Simulation summary

| Crystal | Space group | Theory | Electronic density of states near the Fermi level (within about 0.4 eV) [states/eV per atom] |
|---|---|---|---|
| orthorhombic Zr3NiO | #63 | MS-B86bl | 0.692 |